Task: estimate the r²SCAN result for L12 PdAu3 in Pm-3m.
Answer: interband imaginary permittivity ε″ at 3 eV 12 and interband imaginary permittivity ε″ at 5 eV 5.2

Q: What does r²SCAN give for cubic Al2Mg in Fd-3m, No. 227?
A: The interband imaginary permittivity ε″ at 3 eV is 7.1 and the interband imaginary permittivity ε″ at 5 eV is 1.8.

Q: What does r²SCAN give for orthorhombic Ba2MgPt2 in Ibam, No. 72?
A: The interband imaginary permittivity ε″ at 0.5 eV is 32, the interband imaginary permittivity ε″ at 0.75 eV is 20, the interband imaginary permittivity ε″ at 1 eV is 16, the interband imaginary permittivity ε″ at 1.25 eV is 13, the interband imaginary permittivity ε″ at 1.5 eV is 11 and the interband imaginary permittivity ε″ at 2 eV is 10.

Task: estimate the r²SCAN result for orthorhombic CuMgRh in Imma, No. 74.
Answer: interband imaginary permittivity ε″ at 0.5 eV 68, interband imaginary permittivity ε″ at 0.75 eV 48, interband imaginary permittivity ε″ at 1 eV 36, interband imaginary permittivity ε″ at 1.25 eV 24, interband imaginary permittivity ε″ at 1.5 eV 24 and interband imaginary permittivity ε″ at 2 eV 17